According to rVV10, AgHg2InS4 (I-42m) (remark: doubtful: it includes the strain energy of another functional's geometry) has a formation energy of -0.34 eV per atom. According to DFT (LDA), the (0 1 0) ZrPt4Pd surface (Cmcm) (5.9 Å thin film) has a density of states within about 0.2 eV of the Fermi level of 0.801 states/eV per atom. According to DFT (r2SCAN), the neutral arsenic vacancy (site 1 of 5) in ordered Ga0.4Al0.6As (Cm) (calculated in a cell of 30 atoms) has a calculated widest gap near the Fermi level of 0.711 eV and a calculated gap between filled and empty levels of 0.000 eV. At the hybrid DFT (HSE06) level, neutral iron on the molybdenum site in KFeMo2O8 (P-3) (calculated in a cell of 36 atoms) shows a mean outward shift of the defect site's first shell of neighbours of -0.124 Å and a largest shift of a host atom of 0.231 Å. According to r2SCAN-L, SrCaAuZn (Amm2) (remark: doubtful: it includes the strain energy of another functional's geometry) has a formation energy of -0.52 eV per atom. According to DFT (PBEsol), magnesium on the copper site (site 1 of 2) in Cu3AsS4 (I-42m) (substituted fraction x = 1/15) has a density of states within about 0.4 eV of the Fermi level of 0.275 states/eV per atom. According to GW (G0W0 from r2SCAN), Te substituting for S (2-fold site) in RbFeS2 (C2/m) (1 in 20) has a calculated widest gap near the Fermi level of 2.767 eV and a calculated gap between filled and empty levels of 2.767 eV. At the DFT (PBEsol) level, the (11-20) surface of Ba2AgCu (R3m) (6.9 Å film) shows a surface energy of 0.56 J/m². At the DFT (PBEsol) level, Co5Al3 (Cmmm) shows a formation energy of -0.40 eV per atom. According to hybrid DFT (HSE06), gallium on the zinc site in Zn2AlNO2 (Cmc21) (substituted fraction x = 1/12) (remark: doubtful: it includes the strain energy of another functional's geometry) has a substitution energy of 0.99 eV. At the BEEF-vdW level, bismuth on the tellurium site (site 3 of 6) in MgCd2Te3 (P3m1) (substituted fraction x = 1/18) (remark: doubtful: the moment doesn't fit the electron count, so bands are partly filled on this k-mesh) shows a net spin moment of the cell of 0.556 μB and a largest spin moment on one atom of 0.121 μB. At the hybrid DFT (HSE06) level, SnPb3F12 (P4/mmm) shows a density of 4.499 g/cm³, a mean distance to the nearest neighbour of 2.071 Å, a lattice constant a of 6.322 Å, a lattice constant c of 8.942 Å, a mean distance from Sn to its 6 nearest neighbours of 1.983 Å and a mean distance from Pb to its 6 nearest neighbours of 2.319 Å. According to BEEF-vdW, the neutral strontium vacancy (5-fold site) in Sr5Sn3 (Fmmm) (calculated in a cell of 32 atoms) has a largest spin moment on one atom of 0.128 μB. According to DFT (PBEsol), a (001) film of Ba2LaO3 (about 12 Å thick (on the ordered crystal's own axes)) has a density of states within about 0.2 eV of the Fermi level of 0.335 states/eV per atom. At the HISS+SOC level, the (0 0 1) PbTe2 surface (Pnnm) (11.8 Å thin film) shows a calculated smallest direct gap of 0.250 eV. According to rVV10, ordered GaTe0.5S0.5 (P63mc) (remark: without LO-TO splitting) has a highest zone-center phonon frequency of 286 cm⁻¹.